DFT results

| Crystal | Space group | expt. | Theory | Remark | E_f [eV per atom] |
|---|---|---|---|---|---|
| Mg₈Si₃Ge | Pm-3m | - | PET-OMat-S (machine-learned potential) | - | -0.18 |
| Ga₂Zn₄Y | Cmmm | - | DFT-PBEsol | - | -0.31 |
| Ni₁₀NbTa | P-1 | - | DFT-PBEsol | - | -0.23 |
| L12 Pd₃V | - | - | DFT (LDA) | doubtful: it includes the strain energy of another functional's geometry | -0.22 |
| TiBaO₃ | C2/m | TiBaO3 (P4mm): formation enthalpy -1647 kJ/mol, or -3.414 eV/atom (298 K) | MACE-MPA-0 (machine-learned potential) | - | -3.18 |
| Al3Sc6In2GaN12 | P-1 | - | r2SCAN+rVV10 | doubtful: it includes the strain energy of another functional's geometry | -1.45 |
| IrSr₃O₆ | C2/m | - | DFT-HSE06 | doubtful: two programs disagree under PBEsol | -2.07 |
| Y3Sn2Ge2 | Cmcm | - | PET-MAD-S 1.6 (machine-learned potential) | - | -0.81 |